Crystal & Space group & Case & Theory & Result \\
\hline
potassium tantalum oxide (K$_3$Ta$_2$O$_7$) & I4/mmm & - & r2SCAN & volume per atom 14.5 A^3/atom \\
copper antimonide (CuSb$_3$) & R$\bar{3}$m & (10$\bar{1}$4) slab & r2SCAN+rVV10 & surface energy γ 0.54 J/m2 \\